Relaxed structures from a DFT study of the reaction O-Si(OEt)3* + H2 → O-SiH(OEt)2* + EtOH (co-reactant's ligand exchange; following O-H* + Si(OEt)4 → O-Si(OEt)3* + EtOH; the grafted Si is bonded to one O of the surface) on α-cristobalite SiO2(101) with 4.9 single silanols per nm²

They can include metastable forms, forms that only their symmetry keeps from distorting, and reference structures, such as a clean host or a free molecule. Many lattices were held, and may come from another functional. Learned potentials proposed many of the starting structures, and made any amorphous part.

A slab (6 C, 30 H, 67 O and 33 Si atoms), relaxed in r2SCAN+rVV10 with the first 40 atoms held:
136
Lattice="12.8567 0 0 -2.0524 12.6918 0 0 0 25" pbc="T T F"
H 7.08 2.814 6
H 3.353 5.987 6
H -0.375 9.16 6
H 8.755 12.333 6
H 1.73 0.184 6.474
H 10.859 3.357 6.474
H 7.132 6.53 6.474
H 3.405 9.703 6.474
O 5.86 1.102 7.332
O 2.133 4.275 7.332
O 11.262 7.448 7.332
O 7.535 10.621 7.332
Si 6.589 2.542 7.355
Si 2.862 5.715 7.355
Si -0.866 8.888 7.355
Si 8.264 12.061 7.355
Si 2.254 0.294 7.843
O 9.266 0.518 7.774
Si 11.383 3.467 7.843
O 5.539 3.691 7.774
Si 7.656 6.64 7.843
O 1.812 6.864 7.774
Si 3.929 9.813 7.843
O 10.942 10.037 7.774
O 0 2.816 7.898
O 9.129 5.989 7.898
O 5.402 9.162 7.898
O 1.675 12.335 7.898
Si 5.232 0.017 8.345
O 2.383 1.84 8.29
Si 1.505 3.19 8.345
O 11.512 5.013 8.29
Si 10.634 6.363 8.345
O 7.785 8.186 8.29
Si 6.907 9.536 8.345
O 4.058 11.358 8.29
O 7.806 2.577 8.414
O 4.078 5.75 8.414
O 0.351 8.923 8.414
O 9.48 12.096 8.414
Si 10.774 11.239 8.847
Si 9.111 1.721 8.851
O 10.409 2.681 8.864
Si 5.378 4.891 8.854
O 6.68 5.848 8.866
Si 1.652 8.066 8.853
O 2.954 9.022 8.868
O -0.772 12.185 8.87
O 5.246 0.62 9.849
O 1.529 3.85 9.811
O 10.679 7.015 9.818
O 6.914 10.169 9.831
O 5.193 4.298 10.348
O 10.502 10.666 10.331
O 8.961 1.152 10.353
O 1.463 7.49 10.354
O 0.152 2.126 11.23
O 9.189 5.351 11.192
Si 9.991 6.757 11.246
Si 4.616 0.39 11.319
Si 0.881 3.574 11.255
O 5.455 8.54 11.283
Si 6.262 9.947 11.289
O 1.743 11.68 11.31
O -0.179 4.746 11.599
O 8.975 7.962 11.582
O 5.281 11.173 11.645
O 3.614 1.613 11.663
Si 11.037 10.833 11.845
Si 9.446 1.393 11.881
Si 5.678 4.524 11.879
Si 1.927 7.678 11.894
O -0.359 10.157 11.946
O 7.153 3.916 12.13
O 3.4 7.076 12.148
O 10.914 0.779 12.156
O 9.566 2.966 12.238
O 5.793 6.097 12.219
Si 8.696 4.319 12.347
O 2.018 9.24 12.308
Si 1.141 10.592 12.343
O -1.647 12.385 12.262
Si 12.476 1.103 12.38
O 2.056 3.642 12.357
O 11.139 6.75 12.388
Si 4.949 7.463 12.389
O 7.44 9.937 12.399
O 5.77 0.374 12.451
Si -0.4 5.878 12.738
Si 8.749 9.064 12.748
O 8.376 0.656 12.826
Si 3.355 2.768 12.776
O 0.872 6.872 12.826
O 10.022 10.062 12.843
Si 5.101 12.29 12.817
O 4.641 3.753 12.853
O -0.104 1.781 13.837
O 8.922 5.033 13.801
O 1.139 11.232 13.824
O 5.137 8.068 13.885
H 0.832 1.819 14.105
H 9.83 4.992 14.137
O 2.922 2.137 14.202
O -0.749 5.164 14.163
H 8.681 7.382 14.222
H 6.041 8.275 14.16
O 8.442 8.317 14.162
H -0.382 4.285 14.316
O 5.094 11.667 14.297
H 3.47 1.433 14.624
H 4.401 11.065 14.626
H 2.776 7.808 14.752
H -0.937 9.236 14.929
H 6.411 1.762 15.01
Si 1.724 11.343 15.322
H -1.051 11.694 15.346
O 4.291 0.202 15.425
H 1.273 8.297 15.573
O 3.025 10.398 15.559
C 2.329 8.055 15.714
H 10.413 9.65 15.745
H 5.13 2.739 15.756
C 5.866 1.952 15.938
C -1.357 9.621 15.862
C -0.827 11.002 16.168
C 5.208 0.688 16.434
H 2.388 7.167 16.351
C 3.072 9.195 16.362
O 0.593 10.957 16.405
H 4.133 8.958 16.467
H 3.903 12.604 16.623
H 6.577 2.314 16.685
H -1.111 8.929 16.671
H -1.28 11.405 17.078
H 2.661 9.428 17.35
H 4.64 0.866 17.354

A slab (4 C, 26 H, 66 O and 33 Si atoms), relaxed in r2SCAN+rVV10 with the first 40 atoms held:
129
Lattice="12.8567 0 0 -2.0524 12.6918 0 0 0 25" pbc="T T F"
H 7.08 2.814 6
H 3.353 5.987 6
H -0.375 9.16 6
H 8.755 12.333 6
H 1.73 0.184 6.474
H 10.859 3.357 6.474
H 7.132 6.53 6.474
H 3.405 9.703 6.474
O 5.86 1.102 7.332
O 2.133 4.275 7.332
O 11.262 7.448 7.332
O 7.535 10.621 7.332
Si 6.589 2.542 7.355
Si 2.862 5.715 7.355
Si -0.866 8.888 7.355
Si 8.264 12.061 7.355
Si 2.254 0.294 7.843
O 9.266 0.518 7.774
Si 11.383 3.467 7.843
O 5.539 3.691 7.774
Si 7.656 6.64 7.843
O 1.812 6.864 7.774
Si 3.929 9.813 7.843
O 10.942 10.037 7.774
O 0 2.816 7.898
O 9.129 5.989 7.898
O 5.402 9.162 7.898
O 1.675 12.335 7.898
Si 5.232 0.017 8.345
O 2.383 1.84 8.29
Si 1.505 3.19 8.345
O 11.512 5.013 8.29
Si 10.634 6.363 8.345
O 7.785 8.186 8.29
Si 6.907 9.536 8.345
O 4.058 11.358 8.29
O 7.806 2.577 8.414
O 4.078 5.75 8.414
O 0.351 8.923 8.414
O 9.48 12.096 8.414
Si 10.773 11.238 8.848
Si 9.11 1.721 8.85
O 10.409 2.68 8.864
Si 5.378 4.89 8.853
O 6.679 5.848 8.866
Si 1.651 8.066 8.855
O 2.954 9.022 8.867
O -0.772 12.184 8.869
O 1.536 3.848 9.813
O 10.679 7.014 9.818
O 6.919 10.176 9.826
O 5.244 0.616 9.851
O 5.194 4.291 10.343
O 10.497 10.666 10.332
O 8.953 1.154 10.352
O 1.465 7.502 10.361
O 0.16 2.117 11.222
O 9.204 5.342 11.195
Si 4.621 0.385 11.324
Si 0.888 3.565 11.255
Si 10 6.751 11.25
O 5.467 8.534 11.263
Si 6.269 9.944 11.282
O 1.753 11.672 11.326
O -0.169 4.738 11.6
O 8.98 7.951 11.59
O 5.279 11.164 11.64
O 3.62 1.605 11.673
Si 11.035 10.827 11.847
Si 9.448 1.386 11.878
Si 5.686 4.518 11.871
Si 1.932 7.679 11.903
O -0.358 10.154 11.933
O 10.917 0.77 12.134
O 7.16 3.909 12.119
O 3.411 7.086 12.148
O 9.57 2.956 12.245
O 5.803 6.092 12.203
Si 8.703 4.311 12.347
O 2.013 9.237 12.343
O -1.647 12.379 12.264
Si 12.476 1.096 12.371
O 2.061 3.629 12.362
O 11.155 6.745 12.386
Si 4.964 7.461 12.373
O 7.446 9.937 12.39
Si 1.132 10.591 12.354
O 5.78 0.372 12.451
Si -0.389 5.868 12.74
O 8.384 0.643 12.827
Si 3.365 2.765 12.781
O 4.649 3.753 12.849
O 0.888 6.859 12.834
Si 8.749 9.058 12.751
O 10.028 10.047 12.846
Si 5.107 12.279 12.813
O -0.12 1.792 13.823
O 8.919 5.024 13.803
O 1.103 11.234 13.838
O 5.173 8.069 13.865
H 0.805 1.798 14.122
H 9.825 4.981 14.145
H 6.085 8.25 14.136
O 2.953 2.143 14.217
O -0.738 5.149 14.162
H 8.675 7.386 14.236
O 8.409 8.312 14.158
H -0.397 4.255 14.293
O 5.096 11.649 14.291
H 3.516 1.451 14.63
H 4.421 11.019 14.598
H 2.954 8.385 14.883
H 6.519 1.723 14.951
Si 1.742 11.361 15.314
O 4.374 0.193 15.415
O 2.999 10.342 15.53
H 5.256 2.713 15.711
C 2.81 8.933 15.816
C 5.988 1.92 15.884
H 1.781 8.772 16.162
H 0.699 11.087 16.315
C 5.329 0.664 16.399
H 4.824 8.698 16.508
H 6.713 2.279 16.62
H 4.017 12.57 16.566
C 3.809 8.501 16.857
H 3.712 7.427 17.039
H 4.79 0.852 17.334
H 3.648 9.031 17.799

A slab (4 C, 26 H, 66 O and 33 Si atoms), relaxed in r2SCAN+rVV10 with the first 40 atoms held:
129
Lattice="12.8567 0 0 -2.0524 12.6918 0 0 0 25" pbc="T T F"
H 7.08 2.814 6
H 3.353 5.987 6
H -0.375 9.16 6
H 8.755 12.333 6
H 1.73 0.184 6.474
H 10.859 3.357 6.474
H 7.132 6.53 6.474
H 3.405 9.703 6.474
O 5.86 1.102 7.332
O 2.133 4.275 7.332
O 11.262 7.448 7.332
O 7.535 10.621 7.332
Si 6.589 2.542 7.355
Si 2.862 5.715 7.355
Si -0.866 8.888 7.355
Si 8.264 12.061 7.355
Si 2.254 0.294 7.843
O 9.266 0.518 7.774
Si 11.383 3.467 7.843
O 5.539 3.691 7.774
Si 7.656 6.64 7.843
O 1.812 6.864 7.774
Si 3.929 9.813 7.843
O 10.942 10.037 7.774
O 0 2.816 7.898
O 9.129 5.989 7.898
O 5.402 9.162 7.898
O 1.675 12.335 7.898
Si 5.232 0.017 8.345
O 2.383 1.84 8.29
Si 1.505 3.19 8.345
O 11.512 5.013 8.29
Si 10.634 6.363 8.345
O 7.785 8.186 8.29
Si 6.907 9.536 8.345
O 4.058 11.358 8.29
O 7.806 2.577 8.414
O 4.078 5.75 8.414
O 0.351 8.923 8.414
O 9.48 12.096 8.414
Si 10.775 11.238 8.848
Si 9.109 1.72 8.855
O 10.409 2.677 8.865
Si 5.378 4.893 8.857
O 6.681 5.847 8.866
Si 1.65 8.065 8.853
O 2.954 9.02 8.867
O -0.773 12.187 8.869
O 5.235 0.639 9.84
O 1.523 3.842 9.816
O 10.673 7.008 9.821
O 6.945 10.171 9.825
O 10.525 10.662 10.336
O 8.941 1.155 10.36
O 5.189 4.333 10.364
O 1.45 7.493 10.352
O 0.129 2.129 11.236
O 9.212 5.323 11.208
O 5.471 8.5 11.217
Si 4.601 0.398 11.307
Si 0.871 3.571 11.26
Si 9.992 6.742 11.252
Si 6.268 9.913 11.26
O 1.743 11.68 11.279
O -0.178 4.754 11.602
O 8.961 7.938 11.582
O 5.257 11.125 11.589
O 3.601 1.61 11.678
Si 9.419 1.365 11.896
Si 5.664 4.537 11.902
Si 1.92 7.685 11.89
Si 11.039 10.834 11.858
O -0.35 10.182 12.001
O 7.142 3.932 12.139
O 3.399 7.086 12.12
O 10.895 0.767 12.153
O 9.521 2.93 12.287
O 5.78 6.104 12.292
O 2.024 9.245 12.301
O -1.667 12.388 12.272
O 5.781 0.385 12.414
Si 12.454 1.105 12.385
O 2.044 3.632 12.364
Si 8.689 4.309 12.368
O 11.144 6.759 12.389
Si 4.94 7.48 12.367
O 7.419 9.912 12.398
Si 1.166 10.612 12.351
Si -0.398 5.884 12.744
Si 8.739 9.046 12.744
O 8.364 0.577 12.83
Si 3.342 2.763 12.795
O 0.877 6.877 12.83
O 10.008 10.049 12.832
Si 5.069 12.234 12.76
O 4.629 3.75 12.86
O -0.142 1.789 13.841
O 8.915 5.039 13.814
O 5.131 8.209 13.817
O 1.264 11.277 13.808
H 0.783 1.799 14.142
O 2.912 2.148 14.224
H 9.82 4.991 14.158
O -0.754 5.171 14.165
H 8.674 7.363 14.215
H 6.028 8.19 14.179
O 8.433 8.298 14.159
H 4.867 10.539 14.2
O 4.908 11.504 14.198
H -0.377 4.297 14.329
H 3.462 1.485 14.705
H -0.113 8.922 14.732
H 6.295 1.757 14.77
H -1.254 11.158 14.898
H 11.062 8.746 15.244
Si 1.649 11.414 15.379
C -0.819 9.14 15.54
O 4.241 0.258 15.578
C 5.978 1.91 15.805
H 5.261 2.734 15.827
H 2.71 10.476 15.774
C -0.927 10.628 15.799
O 0.31 11.19 16.259
C 5.377 0.65 16.379
H 6.853 2.203 16.391
H -0.487 8.613 16.438
H 4.056 12.529 16.374
H -1.66 10.83 16.584
H 5.03 0.811 17.405

A slab (4 C, 26 H, 66 O and 33 Si atoms), relaxed in r2SCAN+rVV10 with the first 40 atoms held:
129
Lattice="12.8567 0 0 -2.0524 12.6918 0 0 0 25" pbc="T T F"
H 7.08 2.814 6
H 3.353 5.987 6
H -0.375 9.16 6
H 8.755 12.333 6
H 1.73 0.184 6.474
H 10.859 3.357 6.474
H 7.132 6.53 6.474
H 3.405 9.703 6.474
O 5.86 1.102 7.332
O 2.133 4.275 7.332
O 11.262 7.448 7.332
O 7.535 10.621 7.332
Si 6.589 2.542 7.355
Si 2.862 5.715 7.355
Si -0.866 8.888 7.355
Si 8.264 12.061 7.355
Si 2.254 0.294 7.843
O 9.266 0.518 7.774
Si 11.383 3.467 7.843
O 5.539 3.691 7.774
Si 7.656 6.64 7.843
O 1.812 6.864 7.774
Si 3.929 9.813 7.843
O 10.942 10.037 7.774
O 0 2.816 7.898
O 9.129 5.989 7.898
O 5.402 9.162 7.898
O 1.675 12.335 7.898
Si 5.232 0.017 8.345
O 2.383 1.84 8.29
Si 1.505 3.19 8.345
O 11.512 5.013 8.29
Si 10.634 6.363 8.345
O 7.785 8.186 8.29
Si 6.907 9.536 8.345
O 4.058 11.358 8.29
O 7.806 2.577 8.414
O 4.078 5.75 8.414
O 0.351 8.923 8.414
O 9.48 12.096 8.414
Si 10.776 11.239 8.849
Si 9.108 1.72 8.855
O 10.409 2.677 8.865
Si 5.378 4.893 8.857
O 6.682 5.848 8.865
Si 1.651 8.065 8.853
O 2.954 9.02 8.867
O -0.773 12.188 8.868
O 5.231 0.641 9.839
O 1.522 3.846 9.812
O 10.668 7.008 9.822
O 6.945 10.173 9.824
O 1.452 7.485 10.349
O 10.532 10.663 10.338
O 8.94 1.152 10.36
O 5.192 4.334 10.364
O 0.129 2.134 11.236
O 9.213 5.323 11.214
O 5.473 8.504 11.217
Si 4.6 0.406 11.309
Si 0.868 3.578 11.255
Si 9.991 6.744 11.255
Si 6.268 9.917 11.259
O 1.742 11.688 11.288
O -0.184 4.759 11.593
O 8.96 7.939 11.589
O 5.255 11.126 11.589
O 3.602 1.62 11.683
Si 9.418 1.361 11.896
Si 5.668 4.542 11.901
Si 1.924 7.682 11.886
Si 11.045 10.838 11.861
O -0.345 10.186 12.012
O 7.142 3.932 12.143
O 3.403 7.083 12.12
O 10.896 0.765 12.15
O 9.519 2.926 12.286
O 5.787 6.108 12.289
O 2.032 9.244 12.283
O -1.663 12.393 12.273
O 5.785 0.395 12.412
Si 12.454 1.108 12.384
O 2.043 3.648 12.355
Si 8.69 4.306 12.372
O 11.144 6.763 12.391
Si 4.943 7.482 12.366
O 7.421 9.92 12.395
Si 1.175 10.61 12.354
Si -0.397 5.886 12.74
Si 8.74 9.053 12.746
O 8.366 0.57 12.832
Si 3.338 2.779 12.794
O 0.879 6.878 12.827
O 10.014 10.05 12.833
Si 5.065 12.234 12.76
O 4.628 3.761 12.861
O -0.146 1.794 13.839
O 8.92 5.028 13.82
O 5.136 8.211 13.816
O 1.293 11.254 13.817
H 0.776 1.794 14.15
O 2.897 2.177 14.224
H 9.827 4.981 14.159
O -0.75 5.168 14.16
H 8.693 7.392 14.243
H 6.035 8.191 14.174
O 8.422 8.317 14.165
H 4.87 10.534 14.193
O 4.889 11.5 14.196
H -0.369 4.296 14.322
H 3.454 1.528 14.717
H 6.303 1.788 14.747
H -0.747 10.015 14.983
H 10.534 11.938 15.219
Si 1.565 11.499 15.394
O 4.236 0.312 15.56
C 5.996 1.937 15.785
H 5.289 2.77 15.818
H 9.828 10.444 15.858
H 2.519 10.503 15.912
C -0.888 10.51 15.954
C 10.619 11.184 16.004
O 0.144 11.485 16.17
H 4.051 12.548 16.334
C 5.385 0.68 16.354
H 6.879 2.215 16.366
H -0.802 9.745 16.735
H 10.471 11.672 16.97
H 5.049 0.837 17.385

A slab (4 C, 26 H, 66 O and 33 Si atoms), relaxed in r2SCAN+rVV10 with the first 40 atoms held:
129
Lattice="12.8567 0 0 -2.0524 12.6918 0 0 0 25" pbc="T T F"
H 7.08 2.814 6
H 3.353 5.987 6
H -0.375 9.16 6
H 8.755 12.333 6
H 1.73 0.184 6.474
H 10.859 3.357 6.474
H 7.132 6.53 6.474
H 3.405 9.703 6.474
O 5.86 1.102 7.332
O 2.133 4.275 7.332
O 11.262 7.448 7.332
O 7.535 10.621 7.332
Si 6.589 2.542 7.355
Si 2.862 5.715 7.355
Si -0.866 8.888 7.355
Si 8.264 12.061 7.355
Si 2.254 0.294 7.843
O 9.266 0.518 7.774
Si 11.383 3.467 7.843
O 5.539 3.691 7.774
Si 7.656 6.64 7.843
O 1.812 6.864 7.774
Si 3.929 9.813 7.843
O 10.942 10.037 7.774
O 0 2.816 7.898
O 9.129 5.989 7.898
O 5.402 9.162 7.898
O 1.675 12.335 7.898
Si 5.232 0.017 8.345
O 2.383 1.84 8.29
Si 1.505 3.19 8.345
O 11.512 5.013 8.29
Si 10.634 6.363 8.345
O 7.785 8.186 8.29
Si 6.907 9.536 8.345
O 4.058 11.358 8.29
O 7.806 2.577 8.414
O 4.078 5.75 8.414
O 0.351 8.923 8.414
O 9.48 12.096 8.414
Si 9.111 1.721 8.85
Si 10.773 11.238 8.848
O 10.409 2.68 8.864
Si 5.378 4.89 8.853
O 6.679 5.848 8.866
Si 1.652 8.066 8.856
O 2.954 9.022 8.868
O -0.772 12.184 8.87
O 1.537 3.85 9.811
O 10.679 7.015 9.818
O 6.918 10.175 9.826
O 5.242 0.615 9.851
O 5.193 4.291 10.344
O 10.497 10.668 10.333
O 8.956 1.151 10.351
O 1.467 7.505 10.364
O 0.162 2.121 11.222
O 9.199 5.349 11.198
Si 4.623 0.388 11.326
Si 0.888 3.57 11.253
Si 9.999 6.756 11.251
O 5.466 8.538 11.271
Si 6.269 9.948 11.284
O 1.758 11.673 11.337
O -0.171 4.743 11.594
O 8.981 7.958 11.59
O 5.281 11.169 11.641
O 3.619 1.608 11.674
Si 11.037 10.83 11.846
Si 9.452 1.389 11.875
Si 5.685 4.519 11.872
Si 1.932 7.679 11.907
O -0.356 10.157 11.93
O 10.921 0.774 12.137
O 7.16 3.909 12.12
O 9.574 2.96 12.236
O 5.803 6.093 12.203
O 3.411 7.086 12.153
Si 8.702 4.312 12.347
O -1.643 12.382 12.262
Si 12.481 1.1 12.372
O 2.061 3.638 12.358
O 11.153 6.748 12.387
Si 4.964 7.461 12.378
O 2.012 9.236 12.352
O 7.448 9.945 12.39
Si 1.133 10.591 12.36
O 5.785 0.381 12.45
Si -0.392 5.868 12.738
O 8.389 0.65 12.826
Si 3.363 2.77 12.779
O 0.887 6.857 12.836
Si 8.75 9.065 12.751
O 10.031 10.052 12.847
Si 5.111 12.287 12.812
O 4.649 3.754 12.851
O -0.113 1.794 13.824
O 8.92 5.017 13.806
O 1.097 11.229 13.847
O 5.175 8.065 13.872
H 0.814 1.806 14.118
H 9.826 4.972 14.146
H 6.089 8.242 14.14
O 2.941 2.149 14.213
O -0.745 5.142 14.156
H 8.684 7.399 14.243
O 8.407 8.32 14.158
H -0.395 4.252 14.289
O 5.103 11.66 14.291
H 3.499 1.455 14.629
H 4.427 11.031 14.599
H 6.443 1.789 14.922
H 2.983 8.374 15.018
Si 1.741 11.365 15.32
O 4.355 0.205 15.416
O 3.015 10.37 15.533
H 5.19 2.74 15.746
C 5.942 1.957 15.878
C 2.887 8.982 15.92
H 1.889 8.82 16.348
H 0.709 11.078 16.329
C 5.322 0.68 16.386
H 4.949 8.849 16.487
H 4.031 12.599 16.522
H 6.685 2.313 16.596
C 3.966 8.646 16.916
H 3.917 7.585 17.173
H 4.801 0.84 17.336
H 3.85 9.234 17.831

A slab (4 C, 26 H, 66 O and 33 Si atoms), relaxed in r2SCAN+rVV10 with the first 40 atoms held:
129
Lattice="12.8567 0 0 -2.0524 12.6918 0 0 0 25" pbc="T T F"
H 7.08 2.814 6
H 3.353 5.987 6
H -0.375 9.16 6
H 8.755 12.333 6
H 1.73 0.184 6.474
H 10.859 3.357 6.474
H 7.132 6.53 6.474
H 3.405 9.703 6.474
O 5.86 1.102 7.332
O 2.133 4.275 7.332
O 11.262 7.448 7.332
O 7.535 10.621 7.332
Si 6.589 2.542 7.355
Si 2.862 5.715 7.355
Si -0.866 8.888 7.355
Si 8.264 12.061 7.355
Si 2.254 0.294 7.843
O 9.266 0.518 7.774
Si 11.383 3.467 7.843
O 5.539 3.691 7.774
Si 7.656 6.64 7.843
O 1.812 6.864 7.774
Si 3.929 9.813 7.843
O 10.942 10.037 7.774
O 0 2.816 7.898
O 9.129 5.989 7.898
O 5.402 9.162 7.898
O 1.675 12.335 7.898
Si 5.232 0.017 8.345
O 2.383 1.84 8.29
Si 1.505 3.19 8.345
O 11.512 5.013 8.29
Si 10.634 6.363 8.345
O 7.785 8.186 8.29
Si 6.907 9.536 8.345
O 4.058 11.358 8.29
O 7.806 2.577 8.414
O 4.078 5.75 8.414
O 0.351 8.923 8.414
O 9.48 12.096 8.414
Si 9.111 1.722 8.85
Si 10.774 11.238 8.849
O 10.409 2.681 8.864
Si 5.378 4.891 8.854
O 6.679 5.848 8.865
Si 1.651 8.066 8.854
O 2.954 9.022 8.868
O -0.771 12.185 8.869
O 1.536 3.852 9.81
O 10.679 7.016 9.817
O 6.917 10.169 9.829
O 5.241 0.611 9.853
O 5.193 4.299 10.347
O 10.506 10.669 10.336
O 8.954 1.156 10.351
O 1.463 7.496 10.357
O 0.162 2.119 11.217
O 9.187 5.353 11.19
Si 9.991 6.757 11.247
Si 4.622 0.391 11.329
Si 0.884 3.569 11.251
O 5.451 8.546 11.283
Si 6.265 9.949 11.287
O 1.749 11.682 11.351
O -0.181 4.736 11.592
O 8.977 7.962 11.583
O 5.286 11.181 11.634
O 3.624 1.618 11.67
Si 9.45 1.399 11.875
Si 5.679 4.529 11.877
Si 1.924 7.676 11.899
Si 11.035 10.834 11.854
O -0.359 10.163 11.956
O 10.918 0.783 12.139
O 7.152 3.917 12.128
O 9.569 2.971 12.234
O 5.797 6.102 12.213
O 3.401 7.078 12.151
Si 8.695 4.321 12.345
O 2.012 9.235 12.329
O -1.65 12.386 12.272
Si 12.478 1.106 12.372
O 2.055 3.639 12.358
O 11.142 6.741 12.386
Si 4.949 7.467 12.388
O 7.441 9.94 12.397
Si 1.137 10.589 12.371
O 5.784 0.383 12.453
Si -0.4 5.865 12.734
O 8.386 0.662 12.827
Si 3.359 2.775 12.778
O 0.874 6.858 12.824
Si 8.746 9.062 12.751
O 10.023 10.054 12.847
Si 5.114 12.294 12.809
O 4.641 3.764 12.854
O -0.114 1.81 13.821
O 8.917 5.032 13.801
O 5.143 8.069 13.885
O 1.127 11.209 13.866
H 0.814 1.82 14.115
H 9.826 4.993 14.135
O 2.937 2.147 14.209
O -0.742 5.141 14.155
H 8.668 7.378 14.22
H 6.053 8.258 14.157
O 8.416 8.309 14.156
H -0.415 4.239 14.27
O 5.113 11.66 14.285
H 3.495 1.452 14.626
H 4.445 11.019 14.589
H 2.738 7.765 14.774
H 6.416 1.81 14.889
Si 1.775 11.349 15.335
O 4.354 0.205 15.421
O 3.059 10.361 15.524
H 1.254 8.318 15.581
H 5.176 2.751 15.741
C 2.303 8.046 15.732
C 5.933 1.973 15.855
C 5.332 0.69 16.374
H 2.331 7.171 16.387
C 3.086 9.176 16.351
H 0.766 11.055 16.366
H 4.14 8.91 16.454
H 4.051 12.617 16.497
H 6.69 2.332 16.558
H 4.827 0.847 17.334
H 2.696 9.436 17.342
